Calculated properties

- cubic ZrV4Mo in F-43m, Ta_V, 1/16 substitution: optB86b-vdW (remark: doubtful: it includes the strain energy of another functional's geometry) substitution energy E_sub 0.3 eV
- PdAuSn4 in P4/mmm, Ga substituting for Sn, 1 in 16: r²SCAN substitution energy E_sub -0.1 eV
- germanium-III, Ag_Ge (site 1 of 2), 1/48 substitution: PBEsol substitution energy E_sub 1.6 eV
- orthorhombic CuHg2InS4 in Pmn2_1, Ge_In, 1/4 substitution: optB86b-vdW (remark: doubtful: it includes the strain energy of another functional's geometry) substitution energy E_sub 1.3 eV
- orthorhombic SrCu2Al3 in Cmcm, Si_Al (7-fold site), 1/12 substitution: PBEsol substitution energy E_sub 0.0 eV
- tetragonal Pd2AgCu5 in I4/mmm, Ga_Cu (next to 2 Ag, 6 Cu and 4 Pd), 1/20 substitution: r2SCAN+rVV10+SOC (remark: doubtful: it includes the strain energy of another functional's geometry) substitution energy E_sub -1.1 eV
- Zr2In9 in P-3m1, Ta substituting for Zr, 1 in 6: HSE06 substitution energy E_sub 2.0 eV
- inverse Heusler Mn2CoGe in F-43m, Pt substituting for Co, 1 in 8: SOGGA (remark: doubtful: it includes the strain energy of another functional's geometry) substitution energy E_sub 0.3 eV